Simulation summary

compound	symmetry	functional	result
SnZn2Ba2	Cmmm	r2SCAN	mean Bader charge (Ba) 1.15 e; mean Bader charge (Zn) -0.51 e; mean Bader charge (Sn) -1.26 e
Bi4CoFe3O12	P1	r²SCAN+U	mean Bader charge (Bi) 1.95 e; mean Bader charge (Co) 1.70 e; mean Bader charge (Fe) 1.90 e; mean Bader charge (O) -1.27 e
La4GeSbSe2	P2/m	r²SCAN+rVV10	mean Bader charge (La) 1.59 e; mean Bader charge (Ge) -1.88 e; mean Bader charge (Sb) -1.64 e; mean Bader charge (Se) -1.42 e
Zr2Pt5Si3	Cmc21	r2SCAN	mean Bader charge (Zr) 1.82 e; mean Bader charge (Pt) -1.32 e; mean Bader charge (Si) 0.98 e
AlZnPd2	Fm-3m	r2SCAN	mean Bader charge (Pd) -1.13 e; mean Bader charge (Zn) 0.45 e; mean Bader charge (Al) 1.80 e
Ga2Zn2La2Sr	R-3m	r2SCAN	mean Bader charge (Sr) 1.39 e; mean Bader charge (La) 0.88 e; mean Bader charge (Zn) -0.55 e; mean Bader charge (Ga) -1.02 e
CdIn2TiO6	R3	r2SCAN	mean Bader charge (Cd) 1.31 e; mean Bader charge (In) 1.97 e; mean Bader charge (Ti) 2.34 e; mean Bader charge (O) -1.27 e
Ti4GaC2Bi	P-6m2	r2SCAN	mean Bader charge (Ti) 1.50 e; mean Bader charge (Ga) -0.95 e; mean Bader charge (C) -2.12 e; mean Bader charge (Bi) -0.79 e
AlPd6Ti5	Immm	r2SCAN	mean Bader charge (Ti) 1.30 e; mean Bader charge (Pd) -1.36 e; mean Bader charge (Al) 1.66 e
InSc4N3	P63/mmc	r2SCAN	mean Bader charge (Sc) 1.73 e; mean Bader charge (In) -1.11 e; mean Bader charge (N) -1.94 e
SrAg2AsS4	I222	r2SCAN	mean Bader charge (Ag) 0.39 e; mean Bader charge (Sr) 1.60 e; mean Bader charge (As) 0.94 e; mean Bader charge (S) -0.83 e
PdIrHf2	Cmcm	r2SCAN	mean Bader charge (Hf) 1.73 e; mean Bader charge (Ir) -2.17 e; mean Bader charge (Pd) -1.30 e
silver tantalate	R-3c	r2SCAN	mean Bader charge (Ag) 0.71 e; mean Bader charge (Ta) 3.07 e; mean Bader charge (O) -1.26 e
AuPd14Te	Amm2	r2SCAN	mean Bader charge (Pd) -0.02 e; mean Bader charge (Au) -0.19 e; mean Bader charge (Te) 0.51 e
InY2Na3O6	C2/m	r2SCAN	mean Bader charge (Na) 0.86 e; mean Bader charge (Y) 2.16 e; mean Bader charge (In) 1.85 e; mean Bader charge (O) -1.46 e
β-glycine (aminoethanoic acid)	-	r²SCAN+rVV10	mean Bader charge (C) 1.02 e; mean Bader charge (H) 0.34 e; mean Bader charge (O) -1.29 e; mean Bader charge (N) -1.18 e